First-principles data

We ran r2SCAN+rVV10 on the reaction C=C + HBr → C(Br)-CH of one molecule with one C=C bond in a-C:H network whose H atomic fraction is 36% (represented by C96H54) (at one 1.32 Å bond picked as typical, with the attacked C bonded to 3 C, and the double bond's other C to 3 C at angles of 116° and 126° to the bond, before the molecule comes) (remark: the glass is a bond-switching model) and found that its Bader charge on the attacked C atom is 0.12 e and its net Bader charge of the other C atom of the double bond is -0.22 e.